Relaxed structures from a DFT study of a free-standing (100) film of 8 cation layers cut from tetragonal (P42/nmc) ZrO2; indexed on a 3.6 × 3.6 × 5.2 Å cell, with 3 HF taken up on each face per 37 Å² cell

They can include metastable forms, forms that only their symmetry keeps from distorting, and reference structures, such as a clean host or a free molecule. Many lattices were held, and may come from another functional. Learned potentials proposed many of the starting structures, and made any amorphous part.

A film (6 F, 6 H, 32 O and 16 Zr atoms), relaxed in r2SCAN+rVV10:
60
Lattice="5.2038 0 0 0 7.1895 0 0 0 31" pbc="T T F"
H 3.509 2.028 7.022
F 2.881 0.252 7.344
O 3.766 2.933 7.28
H 4.749 2.92 7.384
F 1.16 3.138 7.566
H 4.328 5.294 7.922
O 3.821 5.23 8.741
F 0.555 0.805 8.911
Zr 2.432 3.538 9.039
Zr 2.448 7.031 9.218
O 1.311 5.339 9.261
O 3.206 1.735 9.651
O 0.773 3.15 10.34
Zr 5.122 5.166 10.746
Zr 4.937 1.521 10.876
O 3.757 6.77 10.856
O 3.416 3.94 10.995
O 1.138 7.151 11.137
O 3.673 1.644 12.499
O 0.828 4.848 12.517
Zr 2.437 0.023 12.754
Zr 2.489 3.534 12.808
O 1.101 1.943 12.86
O 3.413 5.461 13.162
O 1.051 6.96 14.267
O 3.812 3.329 14.403
Zr 5.009 5.335 14.447
Zr 5.203 1.743 14.634
O 3.757 0.228 14.735
O 1.225 3.781 14.814
O 1.375 1.61 16.186
O 4.046 5.162 16.265
Zr 2.601 3.647 16.367
Zr 2.793 0.056 16.552
O 3.992 2.062 16.597
O 1.549 5.62 16.734
O 4.39 7.119 17.838
O 1.497 3.448 18.14
Zr 0.11 1.857 18.193
Zr 0.161 5.368 18.245
O 1.771 0.543 18.483
O 4.129 3.746 18.502
O 1.459 5.429 19.863
O 4.386 1.451 20.005
Zr 2.864 3.87 20.124
O 4.045 5.81 20.144
Zr 2.68 0.225 20.255
O 1.825 2.241 20.66
O 4.595 3.656 21.349
O 1.287 0.052 21.739
Zr 0.15 5.549 21.783
Zr 0.166 1.853 21.961
F 2.042 4.586 22.089
O 3.98 0.161 22.259
H 3.473 0.097 23.078
F 1.439 2.253 23.433
H 3.053 2.472 23.615
O 4.036 2.458 23.72
F 4.922 5.139 23.656
H 4.293 3.363 23.978
